r2SCAN gives Sc2Sn in P6_3/mmc an average interband ε₂ between 800 and 2500 nm of 22.